Relaxed structures from a DFT study of the reaction O-H* + AlCl3 → O-AlCl2* + HCl (first ligand exchange) on hydroxylated monoclinic ZrO2(001), with 7.5 bridging OH per nm²

They can include metastable forms and reference structures, such as a clean host or a free molecule. Learned potentials proposed many of the starting structures, and made any amorphous part.

A slab (AlCl2H15O72Zr32), relaxed in r2SCAN+rVV10 with the first 36 atoms held:
122
Lattice="10.2553 0 0 0 10.4642 0 0 0 27.5" pbc="T T F"
H 3.344 1.965 6.001
H 8.471 1.965 6.001
H 3.344 7.197 6
H 8.47 7.197 6.002
O 3.894 1.322 6.456
O 9.021 1.323 6.457
O 3.894 6.554 6.456
O 9.021 6.554 6.456
H 0.603 0.282 6.557
H 5.73 0.278 6.562
H 0.602 5.511 6.561
H 5.73 5.51 6.561
O 4.349 3.903 6.783
O 9.478 3.904 6.783
O 4.349 9.136 6.783
O 9.477 9.136 6.783
O 1.222 0.825 7.076
O 6.349 0.824 7.078
O 1.222 6.057 7.077
O 6.349 6.056 7.077
Zr 3.026 5.014 7.702
Zr 8.153 5.014 7.702
Zr 3.026 10.246 7.702
Zr 8.154 10.246 7.702
Zr 5.121 2.435 7.93
Zr 10.249 2.435 7.93
Zr 5.122 7.667 7.93
Zr 10.249 7.667 7.93
O 1.74 3.493 8.247
O 6.868 3.492 8.246
O 1.74 8.725 8.247
O 6.868 8.724 8.246
O 3.649 1.244 9.036
O 8.777 1.244 9.037
O 3.649 6.476 9.036
O 8.777 6.476 9.036
O 4.071 3.923 9.333
O 9.196 3.925 9.337
O 4.066 9.156 9.345
O 9.199 9.156 9.338
O 0.865 1.635 9.841
O 5.985 1.639 9.846
O 0.861 6.872 9.841
O 5.99 6.872 9.842
Zr 2.499 2.8 10.238
Zr 7.622 2.799 10.236
Zr 2.492 8.035 10.244
Zr 7.627 8.031 10.24
Zr 4.757 0.221 10.679
Zr 9.894 0.222 10.676
Zr 4.762 5.453 10.669
Zr 9.881 5.458 10.673
O 1.312 4.287 10.983
O 6.44 4.284 10.987
O 1.313 9.511 11.01
O 6.442 9.516 10.988
O 3.184 1.336 11.645
O 8.318 1.336 11.627
O 3.186 6.568 11.629
O 8.313 6.569 11.628
O 3.662 3.875 11.904
O 8.78 3.88 11.917
O 3.654 9.11 11.945
O 8.794 9.11 11.921
O 0.412 6.179 12.55
O 0.412 0.938 12.56
O 5.53 0.92 12.56
O 5.523 6.153 12.563
Zr 2.108 5.02 12.846
Zr 7.212 4.987 12.877
Zr 2.098 10.229 12.901
Zr 7.218 10.213 12.874
Zr 4.351 2.413 13.312
Zr 9.446 2.409 13.296
Zr 4.35 7.646 13.332
Zr 9.486 7.658 13.318
O 6 3.546 13.679
O 0.851 3.589 13.662
O 0.893 8.796 13.709
O 6.014 8.766 13.669
O 7.885 1.286 14.214
O 2.756 6.537 14.237
O 7.906 6.52 14.217
O 2.753 1.304 14.278
O 3.207 4.002 14.455
O 8.33 3.969 14.508
O 8.345 9.204 14.496
O 3.244 9.242 14.557
O 5.071 1.743 15.289
O 10.214 1.755 15.274
O 5.076 6.975 15.316
O 10.215 6.992 15.326
Zr 1.671 2.855 15.498
Zr 6.843 2.775 15.634
Zr 1.731 8.008 15.636
Zr 6.847 7.994 15.596
Zr 8.94 0.211 15.849
Zr 3.828 0.232 15.924
Zr 3.792 5.417 15.882
Zr 8.922 5.452 15.859
O 0.498 4.439 16.404
O 5.652 4.447 16.393
O 0.498 9.64 16.44
O 5.636 9.639 16.353
O 7.652 1.336 16.773
O 2.487 6.56 16.812
O 7.596 6.552 16.787
O 2.356 1.365 16.874
H 1.123 4.986 16.917
H 6.26 5.008 16.908
O 2.968 3.816 17.002
H 6.203 10.144 16.961
H 1.082 10.157 17.019
O 8.081 3.902 17.083
O 8.05 9.129 17.067
O 2.937 9.167 17.131
H 8.586 3.279 17.612
H 8.556 8.502 17.59
H 3.42 8.55 17.686
Al 2.999 2.478 18.119
Cl 4.899 1.511 18.47
Cl 1.786 2.718 19.818
